Simulation summary

Calculations on a vacant Si site near the interface of Al<sub>2</sub>O<sub>3</sub> on 4H-SiC(0001) (3-C, 1-O bonded site 0.8 Å into 4H-SiC from interface 1, Si face (0001) against Al<sub>2</sub>O<sub>3</sub>) with HSE06 hybrid DFT (remark: one site in one model; a metastable level; the defect moves or rebonds away from this site; includes a wider rearrangement of the stack; not converged with the cell's size; this method missed its lab check; includes rebonding) yield an optical transition level for charge -2 → -3 above E<sub>V</sub> of 4H-SiC of 3.07 eV, a relaxation energy after the vertical transition from charge -2 to -3 of 2.32 eV and a configuration coordinate displacement ΔQ for the -2/-3 transition of 15.5 amu^½ Å. With HSE06 hybrid DFT, we obtain for C_i defect near the interface of nitrided SiO<sub>2</sub> on the (11-20) face of 4H-SiC (depth 0.1 Å in a-SiO<sub>2</sub> from interface 2, q = +2: 1 H, 1 N and 1 Si neighbours, q = -2: 1 O and 2 Si neighbours) (remark: one site in one model; the defect moves or rebonds away from this site; this method missed its lab check; includes rebonding) an optical transition level for charge +1 → 0 above E<sub>V</sub> of 4H-SiC of 1.39 eV, a relaxation energy after the vertical transition from charge +1 to 0 of 1.16 eV, an optical transition level for charge 0 → +1 above E<sub>V</sub> of 4H-SiC of -0.21 eV, a relaxation energy after the vertical transition from charge 0 to +1 of 0.44 eV and a configuration coordinate displacement ΔQ for the +1/0 transition of 1.6 amu^½ Å.